Computed values

HSE06 on r2SCAN+rVV10 geometries run on Hf0.5Zr0.5O2 in the polar orthorhombic Pca2_1 structure with Y replacing 3.12% and Sc replacing 3.12% of the cations, charge-balanced by vacancies on 1.56% of the O sites, mechanically free, single SQS configuration Hf15Zr15YScO63, uniform polarization flip, spacer layers turn polar and polar layers turn into spacers (remark: the band's highest image may be no saddle; another path to the same state is lower) finished: calculated bandgap (at the transition state) = 5.3 eV
RPBE run on θ-CuAl2, Ni replacing Cu (remark: not checked against measurements) finished: lowest principal value of the force dipole tensor (positive when it dilates the crystal) = -2.0 eV, intermediate eigenvalue of the elastic dipole tensor (positive for lattice expansion) = -1.7 eV, elastic dipole tensor, max. principal value (> 0 for expansion) = -1.7 eV
r2SCAN run on Te-doped 3C-SiC (F-43m) with 6.25% of the Si sites substituted (3.0×10²¹ cm⁻³), periodically doped with neutral impurities, r2SCAN cell parameters from before doping (remark: not checked against measurements) finished: shift of the Fermi level relative to the conduction band edge due to spin-orbit coupling (rigid-band undoped host, same electron count) = 0.000 eV
ωB97M-V//ωB97X-D3(BJ) run on entrance-channel complex of the gas-phase MoO2Cl2 + N2H4 → MoO(NH2NH)(OH)Cl2 addition, in the singlet electronic state (remark: not checked against measurements) finished: enthalpy at 298 K with respect to the infinitely separated reactants = -81.9 kJ mol⁻¹